First-principles data

Task: estimate the DFT-r2SCAN result for IrRhPt10 in #12.
Answer: average nearest-neighbor distance around Rh (CN = 12) 2.764 Å and average nearest-neighbor distance around Ir (CN = 12) 2.760 Å